DFT results

When an F atom (bonded to Zr of the surface; one of 2 alike) of reacted XeF2 (split into Xe (with no bond to the surface) and 2 × F (on Zr)) on hydroxylated monoclinic ZrO2(-111), with 4.5 bridging OH per nm² (coverage 0.75 per nm²) is calculated with r2SCAN+rVV10 (remark: other products may be lower), the adsorbate–surface F–Zr bond length is 1.94 Å and the vertical offset Δz from the highest non-H atom of the pre-adsorption surface is 1.0 Å.